Calculated properties

1. SrCa<sub>3</sub>O<sub>4</sub> (Pm-3m), +1% biaxial strain parallel to (001): PBEsol+D3(BJ) E(ε) − E(0) 2.272 meV atom⁻¹, average in-plane normal stress (+ tensile, − compressive) 2.516 GPa
2. BaNi<sub>2</sub>P<sub>2</sub> (I4/mmm), at 3 gigapascals: GGA-PBEsol (remark: without LO-TO splitting) highest phonon wavenumber at q = 0 (without LO–TO splitting) 353 cm^-1
3. Ga<sub>3</sub>SbN<sub>3</sub>As (P3m1): MACE-MPA-0 (machine-learned potential) (remark: without LO-TO splitting) highest phonon wavenumber at q = 0 (without LO–TO splitting) 613 cm^-1
4. SnGeSi<sub>2</sub>O<sub>8</sub> (Cmm2): GGA-PBEsol harmonic mean of the directional hole effective masses 1.371 m₀, Hill-averaged shear modulus G<sub>H</sub> 144.6 GPa, isotropic Young's modulus in the Voigt–Reuss–Hill (VRH) scheme 362.2 GPa, Poisson's ratio from the Hill-averaged bulk and shear moduli 0.252, isotropic aggregate V<sub>P</sub> 8.818 km s⁻¹
5. Na<sub>2</sub>HgSe<sub>2</sub> (I4/mmm), under biaxial strain of +1.6% in the (001) plane, other dimensions fixed: PET-OMat-S (machine-learned potential) E(ε) − E(0) 2.052 meV atom⁻¹, average in-plane normal stress (+ tensile, − compressive) 0.650 GPa
6. TaRuO<sub>4</sub> (Cmmm): RPA@r2SCAN E<sub>f</sub> -2.04 eV/atom
7. Cd<sub>3</sub>ZnSeTe<sub>3</sub> (Pmm2): HSE calculated minimum direct energy gap 1.530 eV
8. Na<sub>2</sub>NbO<sub>3</sub>F (I4mm): r²SCAN E<sub>f</sub> -2.74 eV/atom
9. SbPO<sub>4</sub> (Cmcm): HSE (remark: doubtful) harmonic mean of the directional hole effective masses 0.649 m₀
10. RbIBr<sub>2</sub> (R-3m): AM05 bulk elastic modulus 11 GPa
11. YInSe3 (P3m1): PBE0 calculated bandgap 2.15 eV
12. PbZn<sub>3</sub>Se<sub>3</sub>Te (P3m1): HSE (remark: doubtful: it includes the strain energy of another functional's geometry) E<sub>f</sub> -0.64 eV/atom